Computed values

GeBiTe3 in No. 148 by rVV10 => bulk modulus 27 GPa